Task: estimate the DD-PBE0 on HSE06 geometries result for Al on Si's site next to B on Si's site in diamond cubic Si (space group Fd-3m) (charge -1, spin 1/2, about C3v symmetry, nucleus: Si with 3 Si at 2.34 to 2.37 Å and 1 Al at 2.46 Å, 3.99 Å from the atom with the most spin, mean of 3 alike) (remark: probably depends on the cell's size; the isotropic part lacks core polarization).
Answer: isotropic hyperfine interaction with the ²⁹Si nucleus -2.31 MHz and ²⁹Si anisotropic hyperfine parameter b (with A∥ = a + 2b) -2.18 MHz